Computed values

formula & case & method & remark & trap depth below E$_{C}$ of the (+2/0) level, with the energetically preferred site taken for each charge [eV] \\
\hline
oxygen vacancy in low-density amorphous InGaZnO$_{4}$ (4.75 g/cm³) & 168-atom model no. 2 & DFT (r2SCAN) & a learned potential made the glass; not checked against measurements; the RPA puts such levels lower in energy & -0.02 \\